compound, space group, method, direct-transition absorption onset at α = 1 × 10⁴ cm⁻¹ [eV], theoretical E_onset − E_g [eV], direct-transition absorption onset at α = 10 × 10⁴ cm⁻¹ [eV], direct absorption coefficient at 589 nm [per μm], photovoltaic efficiency limit of a 0.5 μm film from direct optical transitions [%]
C18H14N4, P-1, r2SCAN+rVV10 shifted to the HSE06 gap, 3.78, 0.05, 3.79, 0.00, 0.3
CsAg2F7, C2/c, r2SCAN shifted to the HSE06 gap, 3.14, 0.10, 3.24, 0.00, 3.1
C7H14O2Cl2, P1, r2SCAN+rVV10 shifted to the HSE06 gap, 6.92, 0.34, 8.26, 0.00, 0.0
C12H15N3O, P-1, r2SCAN+rVV10 shifted to the HSE06 gap, 4.46, 0.05, 4.78, 0.00, 0.0
BaZn2V2O8, P-3, r2SCAN shifted to the HSE06 gap, 5.42, 0.10, 5.45, 0.00, 0.0
RbZnCrCl6, P312, r2SCAN+U+rVV10 shifted to the HSE06 gap, 4.20, 0.04, 4.32, 0.00, 0.0
KPuP2S7, P2_1/c, r2SCAN shifted to the HSE06 gap, 3.18, 0.03, 4.94, 0.00, 2.0
LiCa2NpO6, R3, r2SCAN shifted to the HSE06 gap with spin–orbit coupling, 2.86, 0.01, 4.29, 0.00, 5.2
Sr2BiFeO5, Cmc21, r2SCAN+U shifted to the HSE06 gap, 3.49, 0.07, 3.99, 0.00, 1.3
Cs3YF7, Cm, r2SCAN shifted to the HSE06 gap, 3.06, 0.06, 3.36, 0.00, 3.6
KGaGe2F8, P-1, r2SCAN+rVV10 shifted to the HSE06 gap, 5.52, 0.23, 5.64, 0.00, 0.0
Sr2SiSe4, Pnma, r2SCAN+rVV10 shifted to the HSE06 gap, 3.78, 0.34, 4.13, 0.00, 0.7
Na2LiGdBr6, R3, r2SCAN+rVV10 shifted to the HSE06 gap, 5.60, 0.30, 6.67, 0.00, 0.0
Ba2Cd(BO3)2, C2/m, r2SCAN shifted to the HSE06 gap, 5.70, 0.67, 6.76, 0.00, 0.0
19H-silicon carbide, P3m1, r2SCAN shifted to the HSE06 gap, 4.78, 1.91, 5.34, 0.00, 0.0
tungsten(VI) oxide (WO3), P-42_1m, r2SCAN shifted to the HSE06 gap, 3.73, 0.38, 3.95, 0.00, 0.6